Task: estimate the PBEsol, quasi-harmonic to first order result for ZrBeP [P63/mmc].
Answer: average linear thermal expansion coefficient at 300 K (PBEsol) 10.3 ×10⁻⁶ K⁻¹, linear thermal expansivity α averaged from 300 K to 1000 K using the PBEsol functional 11.8 ×10⁻⁶ K⁻¹, Grüneisen γ (PBEsol, 300 K) 1.88 and isochoric thermal pressure coefficient at 300 K calculated with the PBEsol functional 4.67 MPa/K

Q: What does PBEsol, quasi-harmonic to first order give for LiCuAl [P-62m]?
A: The average linear thermal expansion coefficient at 300 K (PBEsol) is 18.8 ×10⁻⁶ K⁻¹ and the Grüneisen γ (PBEsol, 300 K) is 1.50.

Task: estimate the PBEsol, quasi-harmonic to first order result for PrPdIn5 [P4/mmm].
Answer: average linear thermal expansion coefficient at 300 K (PBEsol) 15.1 ×10⁻⁶ K⁻¹, linear thermal expansivity α averaged from 300 K to 1000 K using the PBEsol functional 15.5 ×10⁻⁶ K⁻¹, Grüneisen γ (PBEsol, 300 K) 1.83 and isochoric thermal pressure coefficient at 300 K calculated with the PBEsol functional 3.16 MPa/K

Task: estimate the PBEsol, quasi-harmonic to first order result for Ga3Si5P2 [I-4m2].
Answer: average linear thermal expansion coefficient at 300 K (PBEsol) 3.3 ×10⁻⁶ K⁻¹, linear thermal expansivity α averaged from 300 K to 1000 K using the PBEsol functional 4.3 ×10⁻⁶ K⁻¹, Grüneisen γ (PBEsol, 300 K) 0.47 and isochoric thermal pressure coefficient at 300 K calculated with the PBEsol functional 0.82 MPa/K

Task: estimate the PBEsol, quasi-harmonic to first order result for BaPd2Cd4 [P42/mnm].
Answer: average linear thermal expansion coefficient at 300 K (PBEsol) 15.9 ×10⁻⁶ K⁻¹, linear thermal expansivity α averaged from 300 K to 1000 K using the PBEsol functional 16.3 ×10⁻⁶ K⁻¹, Grüneisen γ (PBEsol, 300 K) 1.83 and isochoric thermal pressure coefficient at 300 K calculated with the PBEsol functional 3.40 MPa/K

Task: estimate the PBEsol, quasi-harmonic to first order result for LaB2C2 [P4/mbm].
Answer: average linear thermal expansion coefficient at 300 K (PBEsol) 5.2 ×10⁻⁶ K⁻¹, linear thermal expansivity α averaged from 300 K to 1000 K using the PBEsol functional 6.5 ×10⁻⁶ K⁻¹, Grüneisen γ (PBEsol, 300 K) 1.12, isochoric thermal pressure coefficient at 300 K calculated with the PBEsol functional 2.39 MPa/K, αa at 300 K (PBEsol) 1.0 ×10⁻⁶ K⁻¹ and CTE along b at 300 K (PBEsol) 1.0 ×10⁻⁶ K⁻¹

Q: What does PBEsol, quasi-harmonic to first order give for cubic YHO [F-43m]?
A: The average linear thermal expansion coefficient at 300 K (PBEsol) is 8.7 ×10⁻⁶ K⁻¹, the linear thermal expansivity α averaged from 300 K to 1000 K using the PBEsol functional is 11.1 ×10⁻⁶ K⁻¹ and the Grüneisen γ (PBEsol, 300 K) is 1.57.

Task: estimate the PBEsol, quasi-harmonic to first order result for Li6AuZn [Pm-3].
Answer: average linear thermal expansion coefficient at 300 K (PBEsol) 36.5 ×10⁻⁶ K⁻¹, Grüneisen γ (PBEsol, 300 K) 1.31 and isochoric thermal pressure coefficient at 300 K calculated with the PBEsol functional 3.07 MPa/K

Q: What does PBEsol, quasi-harmonic to first order give for rock-salt LaSb [Fm-3m]?
A: The average linear thermal expansion coefficient at 300 K (PBEsol) is 9.8 ×10⁻⁶ K⁻¹, the linear thermal expansivity α averaged from 300 K to 1000 K using the PBEsol functional is 10.0 ×10⁻⁶ K⁻¹, the Grüneisen γ (PBEsol, 300 K) is 1.38 and the isochoric thermal pressure coefficient at 300 K calculated with the PBEsol functional is 1.67 MPa/K.

Task: estimate the PBEsol, quasi-harmonic to first order result for ScCuGe [P-62m].
Answer: average linear thermal expansion coefficient at 300 K (PBEsol) 12.4 ×10⁻⁶ K⁻¹, linear thermal expansivity α averaged from 300 K to 1000 K using the PBEsol functional 13.0 ×10⁻⁶ K⁻¹, Grüneisen γ (PBEsol, 300 K) 1.72 and isochoric thermal pressure coefficient at 300 K calculated with the PBEsol functional 4.25 MPa/K

Q: What does PBEsol, quasi-harmonic to first order give for Er3Sc [Pm-3m]?
A: The average linear thermal expansion coefficient at 300 K (PBEsol) is 11.1 ×10⁻⁶ K⁻¹, the linear thermal expansivity α averaged from 300 K to 1000 K using the PBEsol functional is 12.1 ×10⁻⁶ K⁻¹, the Grüneisen γ (PBEsol, 300 K) is 1.00 and the isochoric thermal pressure coefficient at 300 K calculated with the PBEsol functional is 1.53 MPa/K.

Q: What does PBEsol, quasi-harmonic to first order give for SrAlSi [P-6m2]?
A: The average linear thermal expansion coefficient at 300 K (PBEsol) is 14.0 ×10⁻⁶ K⁻¹, the linear thermal expansivity α averaged from 300 K to 1000 K using the PBEsol functional is 14.9 ×10⁻⁶ K⁻¹ and the Grüneisen γ (PBEsol, 300 K) is 1.35.

Task: estimate the PBEsol, quasi-harmonic to first order result for YbAs [Fm-3m].
Answer: average linear thermal expansion coefficient at 300 K (PBEsol) 13.6 ×10⁻⁶ K⁻¹, linear thermal expansivity α averaged from 300 K to 1000 K using the PBEsol functional 14.5 ×10⁻⁶ K⁻¹, Grüneisen γ (PBEsol, 300 K) 1.43 and isochoric thermal pressure coefficient at 300 K calculated with the PBEsol functional 2.60 MPa/K

Task: estimate the PBEsol, quasi-harmonic to first order result for rock-salt NbC [Fm-3m].
Answer: average linear thermal expansion coefficient at 300 K (PBEsol) 5.7 ×10⁻⁶ K⁻¹, linear thermal expansivity α averaged from 300 K to 1000 K using the PBEsol functional 6.9 ×10⁻⁶ K⁻¹ and Grüneisen γ (PBEsol, 300 K) 1.92
Measurements on it find a linear thermal expansion coefficient of 7.02 10⁻⁶/K.

Q: What does PBEsol, quasi-harmonic to first order give for PaHfTc2 [Fm-3m]?
A: The average linear thermal expansion coefficient at 300 K (PBEsol) is 6.4 ×10⁻⁶ K⁻¹, the linear thermal expansivity α averaged from 300 K to 1000 K using the PBEsol functional is 6.4 ×10⁻⁶ K⁻¹ and the Grüneisen γ (PBEsol, 300 K) is 1.54.

Q: What does PBEsol, quasi-harmonic to first order give for NaTmTl2 [Fm-3m]?
A: The average linear thermal expansion coefficient at 300 K (PBEsol) is 19.5 ×10⁻⁶ K⁻¹ and the Grüneisen γ (PBEsol, 300 K) is 1.56.

Q: What does PBEsol, quasi-harmonic to first order give for Th4Si3 [I-43d]?
A: The average linear thermal expansion coefficient at 300 K (PBEsol) is 7.7 ×10⁻⁶ K⁻¹, the linear thermal expansivity α averaged from 300 K to 1000 K using the PBEsol functional is 8.2 ×10⁻⁶ K⁻¹, the Grüneisen γ (PBEsol, 300 K) is 1.29 and the isochoric thermal pressure coefficient at 300 K calculated with the PBEsol functional is 2.04 MPa/K.

Q: What does PBEsol, quasi-harmonic to first order give for YRh2Si2 [I4/mmm]?
A: The average linear thermal expansion coefficient at 300 K (PBEsol) is 7.9 ×10⁻⁶ K⁻¹, the linear thermal expansivity α averaged from 300 K to 1000 K using the PBEsol functional is 8.7 ×10⁻⁶ K⁻¹, the Grüneisen γ (PBEsol, 300 K) is 1.67 and the isochoric thermal pressure coefficient at 300 K calculated with the PBEsol functional is 3.88 MPa/K.

Q: What does PBEsol, quasi-harmonic to first order give for Ca3Mg3CuTl2 [P-62m]?
A: The average linear thermal expansion coefficient at 300 K (PBEsol) is 19.9 ×10⁻⁶ K⁻¹, the Grüneisen γ (PBEsol, 300 K) is 1.43 and the isochoric thermal pressure coefficient at 300 K calculated with the PBEsol functional is 2.31 MPa/K.

Task: estimate the PBEsol, quasi-harmonic to first order result for LaTcPO [P4/nmm].
Answer: average linear thermal expansion coefficient at 300 K (PBEsol) 6.5 ×10⁻⁶ K⁻¹, linear thermal expansivity α averaged from 300 K to 1000 K using the PBEsol functional 7.1 ×10⁻⁶ K⁻¹ and Grüneisen γ (PBEsol, 300 K) 0.93

Task: estimate the PBEsol, quasi-harmonic to first order result for Y2Cu [Pnma].
Answer: average linear thermal expansion coefficient at 300 K (PBEsol) 11.8 ×10⁻⁶ K⁻¹, linear thermal expansivity α averaged from 300 K to 1000 K using the PBEsol functional 12.2 ×10⁻⁶ K⁻¹, Grüneisen γ (PBEsol, 300 K) 1.18 and isochoric thermal pressure coefficient at 300 K calculated with the PBEsol functional 2.05 MPa/K

Q: What does PBEsol, quasi-harmonic to first order give for SrNbO3 [I4/mcm]?
A: The average linear thermal expansion coefficient at 300 K (PBEsol) is 9.3 ×10⁻⁶ K⁻¹, the linear thermal expansivity α averaged from 300 K to 1000 K using the PBEsol functional is 10.4 ×10⁻⁶ K⁻¹ and the Grüneisen γ (PBEsol, 300 K) is 1.84.

Task: estimate the PBEsol, quasi-harmonic to first order result for La3CdO [Pm-3m].
Answer: average linear thermal expansion coefficient at 300 K (PBEsol) 10.6 ×10⁻⁶ K⁻¹, linear thermal expansivity α averaged from 300 K to 1000 K using the PBEsol functional 11.4 ×10⁻⁶ K⁻¹, Grüneisen γ (PBEsol, 300 K) 1.36 and isochoric thermal pressure coefficient at 300 K calculated with the PBEsol functional 2.16 MPa/K

Task: estimate the PBEsol, quasi-harmonic to first order result for Na3NdBi2 [P-3m1].
Answer: average linear thermal expansion coefficient at 300 K (PBEsol) 27.1 ×10⁻⁶ K⁻¹ and Grüneisen γ (PBEsol, 300 K) 1.80

Task: estimate the PBEsol, quasi-harmonic to first order result for Dy2Tl5In [P4/mmm].
Answer: average linear thermal expansion coefficient at 300 K (PBEsol) 20.0 ×10⁻⁶ K⁻¹, Grüneisen γ (PBEsol, 300 K) 2.10 and isochoric thermal pressure coefficient at 300 K calculated with the PBEsol functional 3.46 MPa/K

Task: estimate the PBEsol, quasi-harmonic to first order result for YbAg2Si2 [I4/mmm].
Answer: average linear thermal expansion coefficient at 300 K (PBEsol) 14.0 ×10⁻⁶ K⁻¹, linear thermal expansivity α averaged from 300 K to 1000 K using the PBEsol functional 14.8 ×10⁻⁶ K⁻¹, Grüneisen γ (PBEsol, 300 K) 1.85 and isochoric thermal pressure coefficient at 300 K calculated with the PBEsol functional 4.01 MPa/K

Task: estimate the PBEsol, quasi-harmonic to first order result for Ti3NbCN3 [R3m].
Answer: average linear thermal expansion coefficient at 300 K (PBEsol) 7.1 ×10⁻⁶ K⁻¹, linear thermal expansivity α averaged from 300 K to 1000 K using the PBEsol functional 8.6 ×10⁻⁶ K⁻¹ and Grüneisen γ (PBEsol, 300 K) 1.95

Task: estimate the PBEsol, quasi-harmonic to first order result for AcB2C2 [I4/mcm].
Answer: average linear thermal expansion coefficient at 300 K (PBEsol) 4.7 ×10⁻⁶ K⁻¹, linear thermal expansivity α averaged from 300 K to 1000 K using the PBEsol functional 6.1 ×10⁻⁶ K⁻¹, Grüneisen γ (PBEsol, 300 K) 1.06 and isochoric thermal pressure coefficient at 300 K calculated with the PBEsol functional 2.11 MPa/K

Q: What does PBEsol, quasi-harmonic to first order give for ZrNbSi [I4/mmm]?
A: The average linear thermal expansion coefficient at 300 K (PBEsol) is 6.6 ×10⁻⁶ K⁻¹, the linear thermal expansivity α averaged from 300 K to 1000 K using the PBEsol functional is 7.2 ×10⁻⁶ K⁻¹, the Grüneisen γ (PBEsol, 300 K) is 1.47, the isochoric thermal pressure coefficient at 300 K calculated with the PBEsol functional is 3.12 MPa/K, the αa at 300 K (PBEsol) is 7.3 ×10⁻⁶ K⁻¹ and the CTE along b at 300 K (PBEsol) is 7.3 ×10⁻⁶ K⁻¹.

Task: estimate the PBEsol, quasi-harmonic to first order result for filled skutterudite SrRu4Sb12.
Answer: average linear thermal expansion coefficient at 300 K (PBEsol) 8.8 ×10⁻⁶ K⁻¹, linear thermal expansivity α averaged from 300 K to 1000 K using the PBEsol functional 9.3 ×10⁻⁶ K⁻¹, Grüneisen γ (PBEsol, 300 K) 1.57 and isochoric thermal pressure coefficient at 300 K calculated with the PBEsol functional 2.67 MPa/K

Task: estimate the PBEsol, quasi-harmonic to first order result for YIn2 [Imma].
Answer: average linear thermal expansion coefficient at 300 K (PBEsol) 15.3 ×10⁻⁶ K⁻¹, linear thermal expansivity α averaged from 300 K to 1000 K using the PBEsol functional 15.8 ×10⁻⁶ K⁻¹, Grüneisen γ (PBEsol, 300 K) 1.72 and isochoric thermal pressure coefficient at 300 K calculated with the PBEsol functional 2.83 MPa/K

Q: What does PBEsol, quasi-harmonic to first order give for rock-salt YbS [Fm-3m]?
A: The average linear thermal expansion coefficient at 300 K (PBEsol) is 13.5 ×10⁻⁶ K⁻¹, the linear thermal expansivity α averaged from 300 K to 1000 K using the PBEsol functional is 14.2 ×10⁻⁶ K⁻¹, the Grüneisen γ (PBEsol, 300 K) is 1.48 and the isochoric thermal pressure coefficient at 300 K calculated with the PBEsol functional is 2.84 MPa/K.